* MgBe7C4 (space group P-43m, cubic): DFT (r2SCAN) formation energy -0.1 eV per atom
* Ir3ZnGa2 (space group P4/mmm): r²SCAN+SOC (remark: doubtful: it includes the strain energy of another functional's geometry) formation energy -0.4 eV per atom